Crystal; Space group; Theory; Modulus of elasticity in shear [GPa]; Elastic modulus [GPa]
tetragonal MgZr12Al3; P4/mmm; DFT (r2SCAN); 54; 137
tetragonal GeTe2; P42/nmc; r2SCAN+D4; 9; 25
Bi2Ge3Se6; R3m; r2SCAN+D4; 17; 43
orthorhombic K2Hf2SnO7; Pnma; DFT (r2SCAN); 48; 123
trigonal Co8Ga7Ge5; P3m1; DFT (r2SCAN); 77; 200
orthorhombic MnAuB; Cmcm; DFT (r2SCAN); 72; 186
cubic Ir7Al6Si8; Im-3m; DFT (r2SCAN); 87; 227
monoclinic Co13Zn2GeN3; C2/m; DFT (r2SCAN); 103; 267